DFT results

HSE06 gives Al_In near the a-Al2O3/a-In3GaZn2O8 interface (2.3 Å into the a-In3GaZn2O8 from interface 1) (remark: one site in one model; shallow levels aren't counted) a stable charge with the Fermi level at the VBM of amorphous In3GaZn2O8 of 2 e and a stable charge with the Fermi level at the CBM of amorphous In3GaZn2O8 of 0.00 e. HSE06 predicts that Mg substituting for In, with H added, near the a-HfO2/a-In3GaZn2O8 interface (3.2 Å into the a-In3GaZn2O8 from interface 1) (remark: one site in one model; shallow levels aren't counted) has a stable charge with the Fermi level at the VBM of amorphous In3GaZn2O8 of 2 e and a stable charge with the Fermi level at the CBM of amorphous In3GaZn2O8 of 0.00 e.